Computed values

ErCrO4(OH) (P21/c, monoclinic) was studied in r²SCAN, where its electron density-of-states effective mass equals 12 m_e, its effective density of states in the conduction band at 300 K equals 1e+21 per cm³, its E_CB2 − E_CB1 equals 0.00 eV, its effective mass of holes equals 4.3 m_e, its DOS effective mass m*_DOS (holes) equals 4.3 m_e and its effective density of states in the valence band at 300 K equals 2.3e+20 per cm³.
Within r2SCAN+U, MnF3 (C2/c, monoclinic) is found to have an electron density-of-states effective mass of 1.6 m_e, an effective density of states in the conduction band at 300 K of 5.2e+19 per cm³, a splitting between the lowest CB and the next like-spin CB of 1.52 eV, a ΔE from CBM to opposite-spin CBM of 2.69 eV, an effective mass of holes of 2.6 m_e and a DOS effective mass m*_DOS (holes) of 3.4 m_e.
Sr5H(PO4)3 (P63/m) was studied in r²SCAN, where its electron density-of-states effective mass equals 2.8 m_e, its effective density of states in the conduction band at 300 K equals 1.1e+20 per cm³, its E_CB2 − E_CB1 equals 0.54 eV, its effective mass of holes equals 4.1 m_e, its DOS effective mass m*_DOS (holes) equals 5.8 m_e and its effective density of states in the valence band at 300 K equals 3.5e+20 per cm³.
SrTiIrO6 (P312, trigonal) was studied in r²SCAN, where its electron density-of-states effective mass equals 7.2 m_e, its effective density of states in the conduction band at 300 K equals 4.9e+20 per cm³, its splitting between the lowest CB and the next like-spin CB equals 0.07 eV, its effective mass of holes equals 12 m_e, its DOS effective mass m*_DOS (holes) equals 12 m_e and its effective density of states in the valence band at 300 K equals 1.1e+21 per cm³.
Na2MnThSe4 (P2/m, monoclinic) was studied in r2SCAN+rVV10, where its electron density-of-states effective mass equals 1.2 m_e, its effective density of states in the conduction band at 300 K equals 3.3e+19 per cm³, its splitting between the lowest CB and the next like-spin CB equals 0.35 eV, its effective mass of holes equals 1.1 m_e, its DOS effective mass m*_DOS (holes) equals 1.9 m_e and its effective density of states in the valence band at 300 K equals 6.5e+19 per cm³.
Within r2SCAN+rVV10, H2TeCl6 (C2/c) is found to have an electron density-of-states effective mass of 4.6 m_e, an effective density of states in the conduction band at 300 K of 2.5e+20 per cm³, an E_CB2 − E_CB1 of 0.00 eV, an effective mass of holes of 2.7 m_e, a DOS effective mass m*_DOS (holes) of 3.2 m_e and an effective density of states in the valence band at 300 K of 1.4e+20 per cm³.
Within r2SCAN+rVV10, C22H18Br2N2O8 (C2/m) is found to have an electron density-of-states effective mass of 5.9 m_e, an effective density of states in the conduction band at 300 K of 3.6e+20 per cm³, an E_CB2 − E_CB1 of 0.69 eV, an effective mass of holes of 20 m_e, a DOS effective mass m*_DOS (holes) of 12 m_e and an effective density of states in the valence band at 300 K of 1.1e+21 per cm³.
Rb3UPu3S8 (R-3m, rhombohedral) was studied in r2SCAN+rVV10, where its electron density-of-states effective mass equals 7.3 m_e, its effective density of states in the conduction band at 300 K equals 5e+20 per cm³, its splitting between the lowest CB and the next like-spin CB equals 0.00 eV, its ΔE from CBM to opposite-spin CBM equals 1.05 eV, its effective mass of holes equals 3.4 m_e and its DOS effective mass m*_DOS (holes) equals 2.9 m_e.
Pb2HgO2(SO4) (P-1, triclinic) was studied in r2SCAN+rVV10, where its electron density-of-states effective mass equals 0.77 m_e, its effective density of states in the conduction band at 300 K equals 1.7e+19 per cm³, its E_CB2 − E_CB1 equals 0.46 eV, its effective mass of holes equals 2.8 m_e, its DOS effective mass m*_DOS (holes) equals 4.6 m_e and its effective density of states in the valence band at 300 K equals 2.5e+20 per cm³.
Ca3SbAs (Cmce, orthorhombic) was studied in r2SCAN+rVV10, where its electron density-of-states effective mass equals 0.18 m_e, its effective density of states in the conduction band at 300 K equals 2e+18 per cm³, its E_CB2 − E_CB1 equals 1.08 eV, its effective mass of holes equals 0.59 m_e, its DOS effective mass m*_DOS (holes) equals 0.96 m_e and its effective density of states in the valence band at 300 K equals 2.3e+19 per cm³.
FrMgCoF6 (Imma) was studied in r2SCAN+U, where its electron density-of-states effective mass equals 31 m_e, its effective density of states in the conduction band at 300 K equals 4.2e+21 per cm³, its splitting between the lowest CB and the next like-spin CB equals 0.12 eV, its effective mass of holes equals 14 m_e, its DOS effective mass m*_DOS (holes) equals 16 m_e and its effective density of states in the valence band at 300 K equals 1.6e+21 per cm³.
Within r2SCAN+U, Cu2Co(AsO4)2 (P-1, triclinic) is found to have an electron density-of-states effective mass of 8.4 m_e, an effective density of states in the conduction band at 300 K of 6.2e+20 per cm³, a splitting between the lowest CB and the next like-spin CB of 0.12 eV, an effective mass of holes of 3.9 m_e, a DOS effective mass m*_DOS (holes) of 4.5 m_e and an effective density of states in the valence band at 300 K of 2.4e+20 per cm³.
Within r2SCAN+rVV10, C18H18ClNOS (P-1) is found to have an electron density-of-states effective mass of 6.1 m_e, an effective density of states in the conduction band at 300 K of 3.8e+20 per cm³, an E_CB2 − E_CB1 of 0.12 eV, an effective mass of holes of 18 m_e, a DOS effective mass m*_DOS (holes) of 10 m_e and an effective density of states in the valence band at 300 K of 8.5e+20 per cm³.
Within r²SCAN, Ca3NCl3 (P21/m) is found to have an electron density-of-states effective mass of 1.1 m_e, an effective density of states in the conduction band at 300 K of 3.1e+19 per cm³, an E_CB2 − E_CB1 of 0.00 eV, an effective mass of holes of 17 m_e, a DOS effective mass m*_DOS (holes) of 18 m_e and an effective density of states in the valence band at 300 K of 2e+21 per cm³.
Within r²SCAN, Bi2Ti2O7 (Ima2) is found to have an electron density-of-states effective mass of 6.6 m_e, an effective density of states in the conduction band at 300 K of 4.2e+20 per cm³, an E_CB2 − E_CB1 of 0.00 eV, an effective mass of holes of 4.1 m_e, a DOS effective mass m*_DOS (holes) of 4.1 m_e and an effective density of states in the valence band at 300 K of 2.1e+20 per cm³.
Li4Cu3CrO8 (R-3m) was studied in r²SCAN, where its electron density-of-states effective mass equals 4.0 m_e, its effective density of states in the conduction band at 300 K equals 2e+20 per cm³, its splitting between the lowest CB and the next like-spin CB equals 0.09 eV, its effective mass of holes equals 2.9 m_e, its DOS effective mass m*_DOS (holes) equals 12 m_e and its effective density of states in the valence band at 300 K equals 1.1e+21 per cm³.
Within r2SCAN+rVV10, C8H3F2NO (P212121, orthorhombic) is found to have an electron density-of-states effective mass of 9.3 m_e, an effective density of states in the conduction band at 300 K of 7.1e+20 per cm³, an E_CB2 − E_CB1 of 0.00 eV, an effective mass of holes of 10 m_e, a DOS effective mass m*_DOS (holes) of 7.0 m_e and an effective density of states in the valence band at 300 K of 4.7e+20 per cm³.
Within r2SCAN+rVV10, K5AgO2Se (P4/mmm, tetragonal) is found to have an electron density-of-states effective mass of 1.9 m_e, an effective density of states in the conduction band at 300 K of 6.8e+19 per cm³, an E_CB2 − E_CB1 of 1.76 eV, an effective mass of holes of 3.3 m_e, a DOS effective mass m*_DOS (holes) of 6.6 m_e and an effective density of states in the valence band at 300 K of 4.3e+20 per cm³.
Within r²SCAN, HfIrZnAl (F-43m) is found to have an electron density-of-states effective mass of 2.1 m_e, an effective density of states in the conduction band at 300 K of 7.4e+19 per cm³, an E_CB2 − E_CB1 of 1.37 eV, an effective mass of holes of 0.61 m_e, a DOS effective mass m*_DOS (holes) of 3.7 m_e and an effective density of states in the valence band at 300 K of 1.8e+20 per cm³.
Within r2SCAN+U, Y2MgVO6 (P21/c, monoclinic) is found to have an electron density-of-states effective mass of 17 m_e, an effective density of states in the conduction band at 300 K of 1.7e+21 per cm³, a splitting between the lowest CB and the next like-spin CB of 0.00 eV, an effective mass of holes of 16 m_e, a DOS effective mass m*_DOS (holes) of 14 m_e and an effective density of states in the valence band at 300 K of 1.3e+21 per cm³.
Within r²SCAN, Zn2GeSiN4 (I-4) is found to have an electron density-of-states effective mass of 0.27 m_e, an effective density of states in the conduction band at 300 K of 3.4e+18 per cm³, an E_CB2 − E_CB1 of 0.88 eV, an effective mass of holes of 1.6 m_e, a DOS effective mass m*_DOS (holes) of 5.0 m_e and an effective density of states in the valence band at 300 K of 2.8e+20 per cm³.
Within r2SCAN+rVV10, C22H16CuN10O6 (P-1, triclinic) is found to have an electron density-of-states effective mass of 16 m_e, an effective density of states in the conduction band at 300 K of 1.7e+21 per cm³, a splitting between the lowest CB and the next like-spin CB of 0.85 eV, a ΔE from CBM to opposite-spin CBM of 0.82 eV, a DOS effective mass m*_DOS (holes) of 9.9 m_e and an effective density of states in the valence band at 300 K of 7.8e+20 per cm³.
Within r²SCAN, FrGdO2 (P63/mmc, hexagonal) is found to have an electron density-of-states effective mass of 1.2 m_e, an effective density of states in the conduction band at 300 K of 3.1e+19 per cm³, a splitting between the lowest CB and the next like-spin CB of 0.00 eV, an effective mass of holes of 2.6 m_e, a DOS effective mass m*_DOS (holes) of 2.5 m_e and an effective density of states in the valence band at 300 K of 1e+20 per cm³.
Cs2RbMg3H9 (R-3m, rhombohedral) was studied in r²SCAN, where its electron density-of-states effective mass equals 0.40 m_e, its effective density of states in the conduction band at 300 K equals 6.4e+18 per cm³, its E_CB2 − E_CB1 equals 1.22 eV, its effective mass of holes equals 1.3 m_e, its DOS effective mass m*_DOS (holes) equals 3.7 m_e and its effective density of states in the valence band at 300 K equals 1.8e+20 per cm³.
KNa2NpF6 (R3, rhombohedral) was studied in r²SCAN, where its electron density-of-states effective mass equals 0.98 m_e, its effective density of states in the conduction band at 300 K equals 2.4e+19 per cm³, its splitting between the lowest CB and the next like-spin CB equals 0.28 eV, its ΔE from CBM to opposite-spin CBM equals 0.21 eV, its DOS effective mass m*_DOS (holes) equals 17 m_e and its effective density of states in the valence band at 300 K equals 1.7e+21 per cm³.
Within r2SCAN+U, TlU3O9 (Cmmm) is found to have an electron density-of-states effective mass of 13 m_e, an effective density of states in the conduction band at 300 K of 1.2e+21 per cm³, a splitting between the lowest CB and the next like-spin CB of 0.00 eV, a DOS effective mass m*_DOS (holes) of 27 m_e, an effective density of states in the valence band at 300 K of 3.5e+21 per cm³ and an energy separation to the next valence band of the same spin of 0.82 eV.
PrNdCl3 (C2/m, monoclinic) was studied in r2SCAN+rVV10, where its electron density-of-states effective mass equals 4.2 m_e, its effective density of states in the conduction band at 300 K equals 2.2e+20 per cm³, its E_CB2 − E_CB1 equals 0.11 eV, its effective mass of holes equals 2.9 m_e, its DOS effective mass m*_DOS (holes) equals 4.0 m_e and its effective density of states in the valence band at 300 K equals 2e+20 per cm³.
C6H8N4O6S2 (C2/c, monoclinic) was studied in r2SCAN+rVV10, where its electron density-of-states effective mass equals 7.4 m_e, its effective density of states in the conduction band at 300 K equals 5.1e+20 per cm³, its E_CB2 − E_CB1 equals 0.00 eV, its effective mass of holes equals 3.8 m_e, its DOS effective mass m*_DOS (holes) equals 11 m_e and its effective density of states in the valence band at 300 K equals 8.7e+20 per cm³.
MnUSe3 (Cmcm) was studied in r²SCAN, where its electron density-of-states effective mass equals 7.5 m_e, its effective density of states in the conduction band at 300 K equals 5.2e+20 per cm³, its splitting between the lowest CB and the next like-spin CB equals 0.16 eV, its effective mass of holes equals 0.95 m_e, its DOS effective mass m*_DOS (holes) equals 1.0 m_e and its effective density of states in the valence band at 300 K equals 2.5e+19 per cm³.
Within r2SCAN+rVV10, PdF5 (C2/c, monoclinic) is found to have an electron density-of-states effective mass of 11 m_e, an effective density of states in the conduction band at 300 K of 8.6e+20 per cm³, a splitting between the lowest CB and the next like-spin CB of 0.00 eV, a ΔE from CBM to opposite-spin CBM of 0.50 eV, an effective mass of holes of 6.8 m_e and a DOS effective mass m*_DOS (holes) of 9.8 m_e.
K3Li2RhF9 (P-3m1, trigonal) was studied in r²SCAN, where its electron density-of-states effective mass equals 7.5 m_e, its effective density of states in the conduction band at 300 K equals 5.1e+20 per cm³, its splitting between the lowest CB and the next like-spin CB equals 2.46 eV, its ΔE from CBM to opposite-spin CBM equals 2.29 eV, its effective mass of holes equals 17 m_e and its DOS effective mass m*_DOS (holes) equals 13 m_e.
Within r2SCAN+rVV10, Cs8O3Br2 (C2/m, monoclinic) is found to have an electron density-of-states effective mass of 0.45 m_e, an effective density of states in the conduction band at 300 K of 7.6e+18 per cm³, an E_CB2 − E_CB1 of 0.93 eV, an effective mass of holes of 8.2 m_e, a DOS effective mass m*_DOS (holes) of 9.5 m_e and an effective density of states in the valence band at 300 K of 7.3e+20 per cm³.